First-principles data

compound, symmetry, system, functional, result
Fe3Pd3Pt2, "Pmmm, #47", -, EAM (force field), lowest zone-centre optic mode frequency (negative when imaginary) 85.82 cm-1
ordered Mo0.5W0.5O3, "P4mm, #99", -, PET-MAD-S 1.6 (machine-learned potential), lowest zone-centre optic mode frequency (negative when imaginary) -176.6 cm-1
MnHfSb2, "P-3m1, #164", -, PBEsol, lowest zone-centre optic mode frequency (negative when imaginary) 137.6 cm-1
LiAg2SbSe4, "P-42m, #111", -, PET-OMat-S (machine-learned potential), lowest zone-centre optic mode frequency (negative when imaginary) 11.55 cm-1
InAl5As3P3, "P3m1, #156", -, PBEsol, lowest zone-centre optic mode frequency (negative when imaginary) 36.65 cm-1
PbSrBiSbO6, "F-43m, #216", -, PBEsol, lowest zone-centre optic mode frequency (negative when imaginary) -199.1 cm-1; ε∞ (isotropic average) 6.316; orientationally averaged refractive index in the long-wavelength limit 2.513; extraordinary minus ordinary refractive index 0.000
Ba8LaYN10, P4, -, MACE-MPA-0 (machine-learned potential), lowest zone-centre optic mode frequency (negative when imaginary) 49.64 cm-1
Cd2ZnSe2Te, I-4m2, -, SevenNet-0 (machine-learned potential), lowest zone-centre optic mode frequency (negative when imaginary) 38.10 cm-1
C20H12N4S4, "C2/c, #15", at 3 gigapascals, rVV10, lowest zone-centre optic mode frequency (negative when imaginary) 36.60 cm-1
Ag3AsO3, "R3c, #161", -, MACE-MPA-0 (machine-learned potential), lowest zone-centre optic mode frequency (negative when imaginary) 31.49 cm-1
Mg5Sn3, "P4/mmm, #123", -, PET-OMat-S (machine-learned potential), lowest zone-centre optic mode frequency (negative when imaginary) 24.95 cm-1
Hf4InC3, "P63/mmc, #194", -, MACE-MPA-0 (machine-learned potential), lowest zone-centre optic mode frequency (negative when imaginary) 30.46 cm-1
CuSn4, "P3121, #152", -, PBEsol, lowest zone-centre optic mode frequency (negative when imaginary) 34.48 cm-1
CoNi3Fe4, "R3m, #160", -, MACE-MPA-0 (machine-learned potential), lowest zone-centre optic mode frequency (negative when imaginary) 39.41 cm-1
BaGe3S4, Cmmm, -, PET-OMat-S (machine-learned potential), lowest zone-centre optic mode frequency (negative when imaginary) -193.5 cm-1
C12H12S4, "P21/c, #14", at 0.5 gigapascals, rVV10, lowest zone-centre optic mode frequency (negative when imaginary) 19.09 cm-1